## W3Mo (I4/mmm)
GGA-PBEsol results
density of states within about 0.4 eV of the Fermi level: 0.530 states/eV per atom